We ran PBEsol on BaCl2 (Pnma) (-2.4% biaxial strain in the (001) plane) and found that its lowest optical phonon at the zone centre (negative if imaginary) is 39.02 cm⁻¹, its mean electronic relative permittivity is 3.462 and its long-wavelength refractive index (mean over directions) is 1.861. Experimentally, unstrained BaCl2 (α, Pnma) has a refractive index of 1.73 (at 589 nm).
We ran PBEsol on ordered W0.5Mo0.5N (P-3m1) and found that its lowest optical phonon at the zone centre (negative if imaginary) is 141.6 cm⁻¹.
We ran PBE on Na3ClI2 (P-3m1) (+3% biaxial strain in the (0001) plane) and found that its lowest optical phonon at the zone centre (negative if imaginary) is 42.62 cm⁻¹ and its mean electronic relative permittivity is 3.064.
We ran PBE on Ga4N (Pm-3m) (on the lattice of Ni4N) and found that its lowest optical phonon at the zone centre (negative if imaginary) is -107.4 cm⁻¹.
We ran PET-OMAD-S+D3(BJ) (machine-learned potential) on HfPtSe4 (P2/m) and found that its lowest optical phonon at the zone centre (negative if imaginary) is -74.22 cm⁻¹.
We ran PBE on MnPtSb (F-43m) and found that its lowest optical phonon at the zone centre (negative if imaginary) is 159.7 cm⁻¹.
We ran PET-MAD-S 1.6 (machine-learned potential) on zincblende Si0.5Ge0.5 (F-43m) (-0.75% biaxial strain in the (001) plane) and found that its lowest optical phonon at the zone centre (negative if imaginary) is 415.4 cm⁻¹.
We ran PET-OMat-S (machine-learned potential) on Sr2CoVO6 (P4/mmm) and found that its lowest optical phonon at the zone centre (negative if imaginary) is -297.2 cm⁻¹.
We ran MACE-MPA-0 (machine-learned potential) on Mo3Pt (Pm-3m) and found that its lowest optical phonon at the zone centre (negative if imaginary) is 89.64 cm⁻¹.
We ran SevenNet-l3i5 (machine-learned potential) on Hf3Fe6Sn2C (P-3m1) and found that its lowest optical phonon at the zone centre (negative if imaginary) is -155.6 cm⁻¹.
When γ-InSe (R3m) (at 4.5 GPa) is calculated with PBE+D3(BJ), the lowest optical phonon at the zone centre (negative if imaginary) is 42.81 cm⁻¹.
We ran MACE-MPA-0 (machine-learned potential) on LuPtNiSi2 (I4mm) and found that its lowest optical phonon at the zone centre (negative if imaginary) is 85.18 cm⁻¹.
We ran GFN1-xTB (tight binding) on MoSSe (P63mc) (-0.8% uniaxial strain along [1-100]) (remark: doubtful: it relaxed to a cell whose proportions differ from the given one's by over 8%) and found that its lowest optical phonon at the zone centre (negative if imaginary) is 17.57 cm⁻¹.
We ran SevenNet-l3i5 (machine-learned potential) on ScTaO4 (Cmc2_1) and found that its lowest optical phonon at the zone centre (negative if imaginary) is 28.20 cm⁻¹.
We ran r2SCAN on an atomically thin sheet of TaWMoS6 (-1.2% biaxial strain in its plane) and found that its lowest optical phonon at the zone centre (negative if imaginary) is 96.50 cm⁻¹.
When In2AlPSb2 (I-4m2) is calculated with LDA, the lowest optical phonon at the zone centre (negative if imaginary) is 50.06 cm⁻¹.
We ran PBEsol on CsBa2AsBr2 (P-6m2) and found that its lowest optical phonon at the zone centre (negative if imaginary) is 32.69 cm⁻¹.
We ran MACE-MPA-0 (machine-learned potential) on Ti5C2N3 (R-3m) and found that its lowest optical phonon at the zone centre (negative if imaginary) is 132.0 cm⁻¹.
We ran PBEsol on ordered Si0.5Ge2.5N4 (Pm) (+1.5% uniaxial strain along [001], other dimensions held) and found that its lowest optical phonon at the zone centre (negative if imaginary) is 110.6 cm⁻¹.
When ordered W0.5Mo0.5SeTe (P-6m2) (-0.75% biaxial strain in the (0001) plane) is calculated with PBE+D3(BJ), the lowest optical phonon at the zone centre (negative if imaginary) is 31.06 cm⁻¹.
When Cd2GaTaAs4 (Pmm2) is calculated with rev-vdW-DF2 (remark: doubtful: the pseudopotential, basis or grid may have caused an error), the lowest optical phonon at the zone centre (negative if imaginary) is -149.4 cm⁻¹.
We ran PBEsol on NaSr2SiI (P4mm) (+6.75% shear strain between [100] and [001]) and found that its lowest optical phonon at the zone centre (negative if imaginary) is 40.34 cm⁻¹.
When RuIr (P4/mmm) is calculated with PBEsol, the lowest optical phonon at the zone centre (negative if imaginary) is 158.3 cm⁻¹.
When C3Si (P3m1) (+2.4% shear strain between [0001] and [1-100]) is calculated with PBEsol, the lowest optical phonon at the zone centre (negative if imaginary) is 317.1 cm⁻¹, the mean electronic relative permittivity is 7.339 and the long-wavelength refractive index (mean over directions) is 2.709.